At the r2SCAN+rVV10 level, antipolar orthorhombic (Pbca) HfO2 with Mg on 3.12% of the cation sites and compensating vacancies on 1.56% of the O sites (clamped to the polar phase's (001) plane at -1% biaxial strain, in its own lowest orientation, one quasi-random Hf31MgO63 cell) shows an ECN of Mg of 5.9, an average bond length of Mg of 2.118 Å, an ECN of Hf of 6.8, an average bond length of Hf of 2.124 Å, an ECN of O of 3.4 and an average bond length of O of 2.122 Å.

At the r2SCAN+rVV10 level, Mg-substituted m-phase Hf0.5Zr0.5O2 (P21/c) with a Mg cation fraction of 3.12% and a compensating O-vacancy fraction of 1.56% (clamped to the polar phase's (001) plane at 0% biaxial strain, in its own lowest orientation, one quasi-random Zr16Hf15MgO63 cell) shows an ECN of Mg of 5.8, an average bond length of Mg of 2.120 Å, an ECN of Hf of 6.7, an average bond length of Hf of 2.123 Å, an ECN of Zr of 6.6 and an average bond length of Zr of 2.135 Å.

According to r2SCAN+rVV10, polar orthorhombic (Pca21) ZrO2 with Mg on 3.12% of the cation sites and compensating vacancies on 1.56% of the O sites ((111) film at 0% biaxial strain, one quasi-random Zr31MgO63 cell) has an ECN of Mg of 5.5, an average bond length of Mg of 2.107 Å, an ECN of Zr of 6.7, an average bond length of Zr of 2.143 Å, an ECN of O of 3.4 and an average bond length of O of 2.142 Å.